Calculated properties

When the etch step (*N)2(*NH)Si(CF3) + HF(g) → (*N)2(*NH)SiF + CHF3(g) (HF replacing CF3) on β-Si3N4(0001) slab capped with 6.0 NH2/nm² and 6.0 NH/nm² (periodic slab with a lateral area of 1.50 nm²) is calculated with transition-state theory on HSE06-D3(BJ)//r²SCAN+rVV10 with a CCSD(T) cluster correction (remark: r2SCAN+rVV10 missed its lab check on barriers; a higher saddle may lie on the way; a lower path may exist), the log10 of the forward rate per vacant site (s⁻¹) from the gas at a reactant partial pressure of 1 Torr and 25 °C is -36.1, the log10 of the forward rate per vacant site (s⁻¹) from the gas at a reactant partial pressure of 1 Torr and 250 °C is -18.9, the log10 of the forward rate per vacant site (s⁻¹) from the gas at a reactant partial pressure of 1 Torr and 600 °C is -9.6, the decadic logarithm of the barrier-crossing rate constant in s⁻¹ from the adsorbed state at 25 °C is -34.3, the decadic logarithm of the barrier-crossing rate constant in s⁻¹ from the adsorbed state at 250 °C is -13.4 and the decadic logarithm of the barrier-crossing rate constant in s⁻¹ from the adsorbed state at 600 °C is -2.2.

We ran ωB97X-D3(BJ) on gaseous Ta(C2H5)(CH3O)4 and found that its μ_tot is 1.02 D.

When the S_O–Zr_Si complex in alpha-quartz SiO2 [P3_221] (+3 charge state, S = 1/2, symmetry close to C1) is calculated with r²SCAN on HSE06 geometries, the total oxygen spin population is 0.29 electrons, the total sulfur spin population is 0.70 electrons, the total silicon spin population is 0.00 electrons and the total zirconium spin population is 0.00 electrons.

When an O atom (bonded to 1 In, 1 Ga and 1 Zn; 3.13 Å from the defect) at an O vacancy with one H 2.8 Å away (charge -1; as H on metal; the missing O was bonded to 2 Ga and 2 Zn; the metals nearest to the vacant site are Ga at 1.5 Å, Ga at 1.6 Å, Zn at 2.5 Å, Zn at 2.8 Å and Ga at 3.6 Å) in low-density amorphous InGaZnO4 (5.24 g/cm³) is calculated with LAK on r²SCAN geometries (remark: such values missed their lab check; a learned potential made the glass; metals trap two of the electrons, and in HSE06 such forms are almost never as stable as charge +1), the ¹⁷O quadrupolar coupling constant C_Q is -5.18 MHz.

We ran RPBE//rev-vdW-DF2 on the reaction Mo((CH3)3CN)2(N(CH3)2)2* → Mo((CH3)3CN)2(CH3NCH2)(N(CH3)2)* + H* on Si-terminated Mo5Si3(110) and found that its transition-state level on the energy profile, with the gas-phase reactant as zero is 2.60 eV.

When Ta_Ga in 3C-GaP (charge 0, spin 1, about Td symmetry, nucleus: Ga with 4 P at 2.36 Å, 7.72 Å from the atom with the most spin, mean of 12 alike) is calculated with DD-PBE0 on HSE06 geometries (remark: the isotropic part lacks core polarization), the gallium-69 contact hyperfine constant is 3.66 MHz and the Ga-69 dipolar hyperfine constant A_dip (A∥ = A_iso + 2A_dip) is 0.18 MHz.

When the B_Ge–Bi_Ge complex in diamond-cubic Ge (at the measured lattice, charge 0, atom: B with 3 Ge at 2.13 Å and 1 Bi at 2.41 Å, part of the defect) is calculated with HSE06 ΔSCF on r²SCAN geometries (remark: such values missed their lab check, which had only other elements; one k-point can split like atoms by about 0.3 eV), the ΔE_B(B 1s) relative to B_Ge (q = -1) is 0.44 eV.

When 1/2[1-10](111) slip in cubic HfC [Fm-3m] is calculated with RPBE on r²SCAN geometries (remark: not checked against measurements), the γ_usf with in-plane atomic positions held fixed and relaxation along the plane normal is 3321 mJ/m².

When the H_i–H_i complex in zircon-type ZrSiO4 (charge -1, spin 1/2, about C1 symmetry, nucleus: O with 1 Si at 1.61 Å and 2 Zr at 2.18 to 2.19 Å, 2.19 Å from the atom with the most spin) is calculated with HSE06 (remark: this charge is never the stable one), the ¹⁷O Fermi contact term is 4.60 MHz, the A_dip(¹⁷O) (A∥ = A_iso + 2A_dip) is -1.55 MHz, the ¹⁷O NQCC is -2.80 MHz, the η_Q is 0.89, the ∫(ρ↑ − ρ↓) dV over the atom's Voronoi cell is 0.031 electrons and the integrated s spin density inside the atomic PAW sphere is -0.001 electrons.

When the gas-phase protolysis MoH2Cp2 + (CH3)3CNH2 → MoH((CH3)3CNH)Cp2 + H2 is calculated with transition-state theory with Eckart tunneling on ωB97M-V//ωB97X-D3(BJ) (remark: this method missed its lab check on rates), the log₁₀[k_∞(100 °C)/(cm³ molec⁻¹ s⁻¹)] is -54.3, the log₁₀[k_∞(200 °C)/(cm³ molec⁻¹ s⁻¹)] is -46.1, the log₁₀[k_∞(300 °C)/(cm³ molec⁻¹ s⁻¹)] is -40.7 and the log₁₀[k_∞(400 °C)/(cm³ molec⁻¹ s⁻¹)] is -36.8.

When an O atom (neighbours Ga at 1.82 Å (which has 4 O), Ga at 1.85 Å (4 O), In at 2.16 Å (6 O); 3.89 Å from the defect) at an O vacancy (charge +2; the missing O was bonded to 1 In and 2 Ga; nearest metals Ga at 2.1 Å, Ga at 2.2 Å, In at 2.9 Å, In at 3.3 Å and Ga at 3.4 Å) in amorphous ternary oxide containing indium and gallium in a mole ratio of 1 to 2 is calculated with r²SCAN (remark: such values missed their lab check; a learned potential made the glass), the ¹⁷O quadrupolar coupling constant C_Q is 5.98 MHz and the asymmetry parameter η of the electric field gradient tensor is 0.32.

We ran optB86b-vdW on r²SCAN geometries on Be in solid solution in orthorhombic RhSi [Pnma] (element-rich limits at μ_i = μ_i(pure element) or where a vacancy formation energy reaches zero, other compounds neglected) (remark: not checked against measurements) and found that its equilibrium interstitial diffusion activation energy Q in the Rh-rich limit, measured from its lowest-energy site is 2.40 eV and its equilibrium interstitial diffusion activation energy Q in the Si-rich limit, measured from its lowest-energy site is 1.64 eV.

When chlorine diffusion along the Σ=13 (510)[001] symmetric tilt boundary of body-centred cubic Mo is calculated with r²SCAN (remark: this method missed its lab check; may depend on the cell's width), the sum of migration energy along [1-50] and any defect formation energy is 3.33 eV, the change in diffusion activation energy from bulk to boundary (direction of lowest activation energy) is -1.75 eV and the difference between grain-boundary and bulk activation energies plus segregation energy (lowest-barrier direction) is -4.32 eV.

When the gas-phase ion-pair formation e⁻ + RhCp(vtms)(CO) → RhCp(CO)⁻ + SiMe3(vinyl)⁺ + e⁻ (vtms: vinyltrimethylsilane) is calculated with r²SCAN-D4//ωB97X-D3(BJ) (remark: not checked against measurements), the thermochemical threshold at 0 K is 9.35 eV.

We ran r²SCAN+rVV10 on the ligand transfer F* + AlCl(CH3)2 → Cl* + AlF(CH3)2, which hands Cl to a top Sc atom (originally bonded to 5 F; already with 1 Cl in place of as many F) on ScF3(100) at its fivefold site (lateral cell area of 1.62 nm²) (remark: not checked against measurements) and found that its lowest bound-state energy found, referenced to the separated reactants is -2.50 eV.

When an O atom (bonded to 1 In and 2 Zn at 1.90 to 2.15 Å) in amorphous ternary oxide containing indium and zinc in a mole ratio of 1 to 5 (no defects, quench #6) is calculated with r²SCAN with semicore states (remark: such values missed their lab check; a learned potential made the glass), the ¹⁷O quadrupolar coupling constant C_Q is 4.43 MHz.

When rock-salt AlN co-doped with 8.33 at.% Sr and 8.33 at.% Ge (cation basis) (stress-free, Al40Sr4Ge4N48 SQS supercell, one configuration) is calculated with r²SCAN+rVV10, the V/N_cation is 18.25 Å³.

When the band of the bend of OH bonded to two Hf (the 3rd highest in wavenumber of 4 such; 4 modes per cell) at the reacting site after the step O-H* + HfCl4 → O-HfCl3* + HCl on (001) facet of monoclinic HfO2 hydroxylated to 7.6 bridging OH sites per nm² (lateral cell size 1.1 nm²) is calculated with PBEsol (remark: not checked against measurements; the product may have lower forms; rough, from few k-points), the integrated IR absorption intensity per cell, summed over both in-plane polarisations is 940 km/mol.

When a polar Pca2_1 HfO2(001) slab between the N faces of two NbN(111) electrodes shorted together (monodomain film of 8 cation layers, rocksalt NbN electrodes strained to the film lattice, sharp interfaces, P relative to cubic fluorite) is calculated with RPBE on r²SCAN+rVV10 geometries (remark: the same calculation in HSE06 missed its lab check; an electrode reconstructed), the hole barrier height for polarization directed toward the interface is 0.56 eV.

We ran r²SCAN on interstitial H in amorphous In-Sc oxide (In:Sc = 5:1) (charge +1, as a hydroxyl whose O is bonded to In at 2.13 Å, In at 2.17 Å, with the next O 1.98 Å from H) (remark: a learned potential made the glass; this method's wavenumbers just missed their lab check) and found that its ω(O-H), harmonic stretch is 3502 cm⁻¹, its O–H bond length is 0.980 Å and its Bader charge of H is 0.62 e.

We ran optB88-vdW//rev-vdW-DF2 on cyclo[CCCH2CHCCCHCH]_ad → CCH2CHCCCHCHC_ad on the (100) surface of Ir (remark: not checked against measurements) and found that its reaction energy for separately adsorbed reactants and products is -0.79 eV.

When a primary B recoil in BN (h-BN structure, bonded to 3 N, 192-atom cell, 0 K, r2SCAN+rVV10 lattice parameters, PKA direction [0.37 -1 0.63 0.62] in four-index notation, 58° off-bond, 0.6 Å impact parameter on the N atom 4.1 Å ahead) is calculated with r²SCAN molecular dynamics (remark: not checked against measurements), the total formation energy of the relaxed defects left by a recoil of 42.8 eV is 15.39 eV.

When one impact of a neutral 50 eV Ar atom on initially bare Si(100), with buckled dimers (p(2×2)), after adding 13.5 F per nm² (incident along the normal, on a line that passes 1.99 Å from F 0.9 Å above the top and 1.23 Å from F 0.2 Å below the top, slab at 0 K, depths below the host's highest atom, negative above it) is calculated with r²SCAN molecular dynamics (remark: one trajectory, not a mean), the nearest-neighbor distance d_NN of the projectile at 22.5 fs is 1.64 Å, the nearest-neighbor distance d_NN of the projectile at 27.5 fs is 1.99 Å, the nearest-neighbor distance d_NN of the projectile at 83.5 fs is 2.58 Å, the nearest-neighbor distance d_NN of the projectile at 226.3 fs is 2.74 Å, the nearest-neighbor distance d_NN of the projectile at 445.3 fs is 2.64 Å and the nearest-neighbor distance d_NN of the projectile at 697.3 fs is 2.62 Å.

We ran PBEsol ΔSCF on r²SCAN+rVV10 geometries on a surface Pt atom (bonded to H and 9 Pt; level with the adsorbate-free surface's top heavy atom; one of 4 alike) beside the adsorbed product of the step H2 → H* + H* (H2 dissociates at a bond to H) on adsorbate-free Pt(111) (areal coverage of 0.94 per square nanometer) (remark: the program warned about the relaxation's electronic state; the product may have lower forms) and found that its BE(Pt 4f7/2) relative to the Fermi edge with single-line experimental calibration is 70.82 eV and its Pt 4f7/2 core-level shift with respect to the substrate line is -0.24 eV.